KNa₂Sb (Fm-3m) / DFT-HSE06 / computed minimum direct band gap 1.41 eV [experiment: band gap 1.0 eV]
Ca2GdTaO6 (P21/c) / DFT-r2SCAN / atomic volume 13.3 Å³ per atom
Ba₂Bi (I4/mmm), (110) slab / DFT-PBE / surface energy 0.40 J m⁻²
Ca₂ZrS₄ (Imma) / DFT-r2SCAN / atomic volume 25.9 Å³ per atom
jadeite-type NaAlGe2O6 (C2/c) / NEVPT2 / Cr³⁺ ⁴T2 band energy 1.94 eV / Cr³⁺ ⁴T1(F) band energy 2.93 eV
CHA zeolite SiO₂ containing 8 –CF₂– linkages / our DFT code (PBE-D4) / static dielectric constant 3.29 / E_bind(H₂O) 52.1 kJ mol⁻¹ / theoretical density 1.84 g/cm³
PbHf₃Si₄O₁₆ (P-4m2) / r2SCAN+rVV10 / theoretical density 7.05 g/cm³ / decomposition energy (negative if stable) 25 meV/atom / E_coh 6.78 eV per atom
Hf₂Ni₃Ge₄ (Cmce) / DFT-r2SCAN / atomic volume 14.4 Å³ per atom
K₂Ag₂Ca₃Br₁₀ (C2/m) / DFT-r2SCAN / atomic volume 30.6 Å³ per atom
K₂PtAs₂ (Cmcm) / DFT-r2SCAN / magnetic moment 0.00 μ_B/atom
Rb₂₆Si₆O₂₅ (P3) / DFT-r2SCAN / magnetic moment 0.00 μ_B/atom
ZnO (P42/mnm) / DFT-HSE06 / formation energy -1.52 eV per atom [experiment: ZnO (zincite, P63mc): formation enthalpy -348.28 kJ/mol (298 K)]
Sr₂MnFeO₆ (P4/mmm) / r2SCAN+U / magnetic moment 0.71 μ_B/atom
MgZn7C4O16 (Pm) / DFT-r2SCAN / formation energy -1.54 eV per atom
NaRa₃SbO₆ (C2/c) / DFT-r2SCAN / atomic volume 18.8 Å³ per atom
SrCd2I6 (P-31m) / DD-RSH-CAM with spin-orbit coupling / computed smallest vertical gap relative to the band gap Eg, both from DD-RSH-CAM 0.00 eV
Si:Be ([Be] = 10^20.62 cm⁻³) grown at 900 °C / our DFT code (r2SCAN) / log₁₀ of the hole density in cm⁻³ 18.52 / supersaturation Δμ 0.713 eV
Si:B ([B] = 10^20.42 cm⁻³) grown at 1200 °C / HSE (25% exact exchange in Si, 33% in Ge) defect energies with mass action / log₁₀ of the hole density in cm⁻³ 20.42 / supersaturation Δμ 0.433 eV
CuAlO₂–CuGaO₂ alloy (50% CuGaO₂) doped with Mg to 10^20.7 cm⁻³, grown at 700 °C, anion share 0.6, copper share 1 and a hydrogen partial pressure of 10^−2 bar, with a post-growth anneal at 600 °C / our DFT code (r2SCAN) (remark: hydrogen from H2 or its compound with the anion, whichever gives it the lower chemical potential; an upper limit) / log10 of the compensating charge density in cm⁻³ 12
rock-salt VH (Fm-3m), (210) slab / DFT-r2SCAN / WF 3.71 eV
Si, doped with 10^17.1 cm⁻³ B, grown at 900 °C with 10^−4 bar of hydrogen / VASP (PBEsol with hybrid band edges) / log₁₀ of the hole density in cm⁻³ 17.08 / thermal ionisation energy of the acceptor 0.0274 eV / supersaturation Δμ -0.688 eV
YBiCl₆ (R3), (0001) slab, against: GaAs / band alignment (HSE06, as a correction to r2SCAN+rVV10) / HSE06 conduction band offset relative to GaAs 0.53 eV / HSE06 VBO for holes coming from GaAs 3.17 eV / minimum band offset relative to GaAs (HSE06) 0.53 eV
La2AlGe (I-4m2) / DFT-PBE / magnetic moment 0.07 μ_B/atom
HfO2: polar orthorhombic HfO2 with 1 O and 2 Ti added, and 2 Hf removed, in charge state −2, structure 900ba2 / DFT-r2SCAN / energy change from the start -0.40 eV